DFT results

At the MS1 level, Hf_Al in chalcopyrite copper aluminum sulfide (#122) (1 out of 10) shows a net magnetic moment of the simulation cell (spin only) of 0.997 μB and a max. atomic spin moment ms of 0.581 μB.
According to DD-RSH-CAM, Pb substituting for Ta in double perovskite Sr2AlTaO6 (Fm-3m) (1 in 4) (remark: doubtful) has a net magnetic moment of the simulation cell (spin only) of 1 μB.
According to WC, V_Al× (site 1 of 2) in In2AlN3 (#146) (periodic cell with 24 atoms) has a net magnetic moment of the simulation cell (spin only) of 3 μB and a max. atomic spin moment ms of 0.504 μB.
At the PBEsol level, Zn substituting for Ni in Co2NiAg (P4/mmm) (1 in 8) (remark: doubtful) shows a net magnetic moment of the simulation cell (spin only) of 30.76 μB.
At the r2SCAN level, V_S× (next to 4 La) in LaHS2 (#11) (periodic cell with 32 atoms) shows a net magnetic moment of the simulation cell (spin only) of 0.071 μB and a max. atomic spin moment ms of 0.047 μB.
According to Hartree-Fock, Bi_Pt in Ca7CuPt2O12 (#5) (1 out of 4) has a net magnetic moment of the simulation cell (spin only) of 1 μB and a max. atomic spin moment ms of 0.928 μB.
At the r2SCAN+D3(BJ) level, Zn_Al in Sc4InAl2N7 (#166) (with 25% zinc) (remark: doubtful: the moment doesn't fit the electron count, so bands are partly filled on this k-mesh) shows a net magnetic moment of the simulation cell (spin only) of 0.531 μB and a max. atomic spin moment ms of 0.290 μB.
According to HSE06, Cr_Fe in Cu3FeSe4 (#215) (1 out of 4) has a net magnetic moment of the simulation cell (spin only) of 10 μB and a max. atomic spin moment ms of 3.473 μB.
According to MS0, Sb substituting for Se in a sheet of In2S2Se (11.1% Sb) (remark: doubtful) has a net magnetic moment of the simulation cell (spin only) of 1 μB.
At the rev-vdW-DF2 level, In_Zn in cubic zinc peroxide (1 out of 16) shows a net magnetic moment of the simulation cell (spin only) of 1 μB and a max. atomic spin moment ms of 0.397 μB.
According to r2SCAN, Re_Mn in Mn3Pt (#221) (1 out of 24) (remark: doubtful: the cells may be in different spin or electronic states, so their differences needn't come from the stated change) has a net magnetic moment of the simulation cell (spin only) of 77.64 μB.
At the HSE12s level, Ti_Hf (3-fold site) in Hf4CrN3 (#194) (with 4.17% titanium) shows a net magnetic moment of the simulation cell (spin only) of 12.93 μB and a max. atomic spin moment ms of 3.611 μB.
At the PBEsol level, V_Cl× (site 1 of 3) in TlZnCl3 (#9) (periodic cell with 30 atoms) shows a net magnetic moment of the simulation cell (spin only) of 1 μB and a max. atomic spin moment ms of 0.157 μB.
According to r2SCAN, N_O (site 1 of 2) in LuH2O2Cl (#62) (1 out of 16) has a net magnetic moment of the simulation cell (spin only) of 1 μB.
According to PBEsol, W_U in YUO4 (#141) (1 out of 4) has a net magnetic moment of the simulation cell (spin only) of 4 μB and a max. atomic spin moment ms of 0.933 μB.
At the r2SCAN level, Bi substituting for Te (6-fold site) in Te4O9 (R-3) (1 in 8) shows a net magnetic moment of the simulation cell (spin only) of 1 μB and a max. atomic spin moment ms of 0.072 μB.
According to DD-r2SCANH, Hf substituting for W in scheelite SrWO4 (I41/a) (25% Hf) has a net magnetic moment of the simulation cell (spin only) of 2 μB.
At the WC level, Au_Si in wurtzite silicon carbide (with 6.25% gold) (remark: doubtful: the moment doesn't fit the electron count, so bands are partly filled on this k-mesh) shows a net magnetic moment of the simulation cell (spin only) of 2.748 μB and a max. atomic spin moment ms of 0.552 μB.
At the r2SCAN level, Al_P× (site 2 of 3) in ordered Ga0.625Al0.375P0.375As0.625 (#156) (periodic cell with 48 atoms) (remark: doubtful: the moment doesn't fit the electron count, so bands are partly filled on this k-mesh) shows a net magnetic moment of the simulation cell (spin only) of 1.75 μB and a max. atomic spin moment ms of 0.255 μB.
At the CAM-B3LYP level, Co_Si (next to 4 Si) in GeSi2 (#53) (1 out of 16) (remark: doubtful) shows a net magnetic moment of the simulation cell (spin only) of 0.500 μB and a max. atomic spin moment ms of 0.812 μB.
According to r2SCAN+rVV10, Zn_In in wolframite indium niobate (1 out of 4) has a net magnetic moment of the simulation cell (spin only) of 1 μB and a max. atomic spin moment ms of 0.132 μB.
At the HSE06 level, Cl_Se in uranium oxyselenide (UOSe) (#129) (with 25% chlorine) shows a net magnetic moment of the simulation cell (spin only) of 8.899 μB and a max. atomic spin moment ms of 2.289 μB.
According to LDA, Y_i× in Y3AlO6 (#148) (periodic cell with 40 atoms) has a net magnetic moment of the simulation cell (spin only) of 1 μB and a max. atomic spin moment ms of 0.150 μB.
According to TM, a neutral Br vacancy (4-fold site) in KBr3 (R-3m) (32-atom cell) has a net magnetic moment of the simulation cell (spin only) of 1 μB and a max. atomic spin moment ms of 0.340 μB.
At the revPBE0 level, Mo_Cu in CuBS2 (#122) (1 out of 10) shows a net magnetic moment of the simulation cell (spin only) of 1 μB and a max. atomic spin moment ms of 0.450 μB.
According to PBEsol, Ir_Ca in CaV2O5 (#11) (1 out of 4) (remark: doubtful: it relaxed to a cell whose proportions differ from the given one's by over 8%) has a net magnetic moment of the simulation cell (spin only) of 0.613 μB and a max. atomic spin moment ms of 0.679 μB.
According to PBEsol, Gd_Ba (site 1 of 3) in hexagonal perovskite Ba5Ta4O15 (1 out of 5) (remark: doubtful) has a net magnetic moment of the simulation cell (spin only) of 6.581 μB and a max. atomic spin moment ms of 6.684 μB.
At the PBEsol level, Vac_O× (next to 1 Al and 1 V) in aluminium vanadate (AlVO4) (#30) (periodic cell with 24 atoms) shows a net magnetic moment of the simulation cell (spin only) of 2 μB and a max. atomic spin moment ms of 0.659 μB.
At the r2SCAN level, V substituting for S in tavorite LiFeSO4F (P-1) (1 in 4) (remark: doubtful) shows a net magnetic moment of the simulation cell (spin only) of 0.073 μB and a max. atomic spin moment ms of 3.701 μB.
According to PBEsol, As substituting for O in rhombohedral LaAlO3 (R-3c) (1 in 24) has a net magnetic moment of the simulation cell (spin only) of 1 μB and a max. atomic spin moment ms of 0.283 μB.
At the PBEsol level, Hf_Ag× (site 2 of 2) in CsRbAg2HfSe4 (#3) (periodic cell with 36 atoms) (remark: doubtful: the moment doesn't fit the electron count, so bands are partly filled on this k-mesh) shows a net magnetic moment of the simulation cell (spin only) of 0.807 μB and a max. atomic spin moment ms of 0.172 μB.
According to r2SCAN+D3(BJ)-ATM, P substituting for S (site 2 of 2) in a sheet of In4Se3S (1 in 4) has a net magnetic moment of the simulation cell (spin only) of 1 μB and a max. atomic spin moment ms of 0.369 μB.